First-principles data

Q: What does r2SCAN+rVV10 on rev-vdW-DF2 geometries give for an ordered monolayer of the carboxylic acid C7H6O2 (R-COOH → RCOO* + ½ H2, R = phenyl) on bare Ag(111) (3.97 molecules per nm², 2 per cell) (remark: this kind of calculation missed its lab check; such changes were mostly too negative)?
A: The coating-induced work function change is -0.50 eV.

Q: What does BEEF-vdW on rev-vdW-DF2 geometries give for an ordered monolayer of the carboxylic acid C19H38O2 (R-COOH → RCOO* + H*, R = octadecyl, H* on a surface anion) on uncoated GaN(10-10) substrate (2-molecule cell, 4.06 molecules/nm²) (remark: this kind of calculation missed its lab check; such changes were mostly too negative)?
A: The WF shift vs. uncoated substrate (flat-band vacuum-level step) is -0.88 eV.

Task: estimate the BEEF-vdW on rev-vdW-DF2 geometries result for an ordered monolayer of the thiol C12H23F3S (R-SH → RS* + ½ H2, R = 12,12,12-trifluorododecyl) on pristine Pt(111) (2-molecule cell, 4.28 molecules/nm²) (remark: this kind of calculation missed its lab check; such changes were mostly too negative).
Answer: coating-induced work function change -0.31 eV

Task: estimate the rev-vdW-DF2 result for an ordered monolayer of the thiol C11H24S (R-SH → RS* + ½ H2, R = undecyl) on pristine Ir(111) (2-molecule cell, 4.49 molecules/nm²) (remark: this kind of calculation missed its lab check; such changes were mostly too negative).
Answer: coating-induced work function change -2.09 eV

Q: What does BEEF-vdW on rev-vdW-DF2 geometries give for an ordered monolayer of the carboxylic acid C8H8O2 (R-COOH → RCOO* + H*, R = benzyl, H* on a surface anion) on bare rutile TiO2(110) (2-molecule cell, 5.23 molecules/nm²) (remark: this kind of calculation missed its lab check; sensitive to the slab's thickness; such changes were mostly too negative; not every molecule is bonded to the surface; protons moved, so the layer isn't quite the equation's product)?
A: The WF shift vs. uncoated substrate (flat-band vacuum-level step) is -1.78 eV.